Compound & Method & Remark & Result \\
\hline
a single S adatom on Cu(111) & transition-state theory on RPBE with r2SCAN+rVV10's prefactor & the same calculation in r2SCAN+rVV10 missed its lab check on barriers & site-to-site jump frequency per path along the easiest direction at 25 °C 5.5e+09 s⁻¹; site-to-site jump frequency per path along the easiest direction at 100 °C 2.1e+10 s⁻¹; site-to-site jump frequency per path along the easiest direction at 250 °C 9.8e+10 s⁻¹ \\
one Rh atom adsorbed on (2×1)-O/W(110) with 1/2 ML O at 3-fold hollow sites & transition-state theory on r2SCAN+rVV10 & this method missed its lab check on barriers; the adatom is metastable, as it's lower once it enters or rearranges the surface & site-to-site jump frequency per path along the easiest direction at 25 °C 1.3e-05 s⁻¹; site-to-site jump frequency per path along the easiest direction at 100 °C 0.040 s⁻¹; site-to-site jump frequency per path along the easiest direction at 250 °C 370 s⁻¹; site-to-site jump frequency per path along the easiest direction at 400 °C 58000 s⁻¹ \\
single copper adatom on Co(0001) whose surface layer is a quarter Pd & transition-state theory on RPBE & not checked against measurements; the added element's arrangement is assumed & site-to-site jump frequency per path along the easiest direction at 25 °C 3.5e+07 s⁻¹; site-to-site jump frequency per path along the easiest direction at 100 °C 3e+08 s⁻¹; site-to-site jump frequency per path along the easiest direction at 250 °C 3.6e+09 s⁻¹; site-to-site jump frequency per path along the easiest direction at 400 °C 1.4e+10 s⁻¹ \\
a single Cu adatom on Ru(0001) with a quarter monolayer of O & transition-state theory on RPBE with r2SCAN+rVV10's prefactor & not checked against measurements; the added element's arrangement is assumed & site-to-site jump frequency per path along the easiest direction at 25 °C 2.6e+07 s⁻¹; site-to-site jump frequency per path along the easiest direction at 100 °C 2.5e+08 s⁻¹; site-to-site jump frequency per path along the easiest direction at 250 °C 3.4e+09 s⁻¹; site-to-site jump frequency per path along the easiest direction at 400 °C 1.4e+10 s⁻¹ \\
a single Cu adatom on one layer of pseudomorphic Ag on Mo(110) & transition-state theory on PBEsol with r2SCAN+rVV10's prefactor & not checked against measurements; the clean slab's structure differs between functionals; the added element's arrangement is assumed & site-to-site jump frequency per path along the easiest direction at 25 °C 1.4e+07 s⁻¹; site-to-site jump frequency per path along the easiest direction at 100 °C 1.6e+08 s⁻¹; site-to-site jump frequency per path along the easiest direction at 250 °C 2.5e+09 s⁻¹; site-to-site jump frequency per path along the easiest direction at 400 °C 1.1e+10 s⁻¹ \\
Mo/TiN(100) (single adatom, bare surface) & transition-state theory on rev-vdW-DF2 with r2SCAN+rVV10's prefactor & the same calculation in r2SCAN+rVV10 missed its lab check on barriers; functionals disagree on its spin & site-to-site jump frequency per path along the easiest direction at 25 °C 1.9e+06 s⁻¹; site-to-site jump frequency per path along the easiest direction at 100 °C 3e+07 s⁻¹; site-to-site jump frequency per path along the easiest direction at 250 °C 6.6e+08 s⁻¹; site-to-site jump frequency per path along the easiest direction at 400 °C 3.7e+09 s⁻¹ \\
a single Ir adatom on Ir(111) with Au in a quarter of its top layer & transition-state theory on r2SCAN+rVV10 & not checked against measurements; the added element's arrangement is assumed & site-to-site jump frequency per path along the easiest direction at 25 °C 5.5e-12 s⁻¹; site-to-site jump frequency per path along the easiest direction at 100 °C 3.2e-07 s⁻¹; site-to-site jump frequency per path along the easiest direction at 250 °C 0.085 s⁻¹; site-to-site jump frequency per path along the easiest direction at 400 °C 87 s⁻¹ \\
single ruthenium adatom on Ta(110) whose surface layer is a quarter Au & transition-state theory on r2SCAN+rVV10 & not checked against measurements; the added element's arrangement is assumed & site-to-site jump frequency per path along the easiest direction at 25 °C 4e-11 s⁻¹; site-to-site jump frequency per path along the easiest direction at 100 °C 1.5e-06 s⁻¹; site-to-site jump frequency per path along the easiest direction at 250 °C 0.26 s⁻¹; site-to-site jump frequency per path along the easiest direction at 400 °C 200 s⁻¹ \\
single Ag adatom supported on a MoS2 monolayer sheet & transition-state theory on rev-vdW-DF2 with r2SCAN+rVV10's prefactor & the same calculation in r2SCAN+rVV10 missed its lab check on barriers; only a scale, as the barrier is under 3 kT & site-to-site jump frequency per path along the easiest direction at 25 °C 9e+10 s⁻¹; site-to-site jump frequency per path along the easiest direction at 100 °C 1.4e+11 s⁻¹; site-to-site jump frequency per path along the easiest direction at 250 °C 2.4e+11 s⁻¹; site-to-site jump frequency per path along the easiest direction at 400 °C 3.2e+11 s⁻¹ \\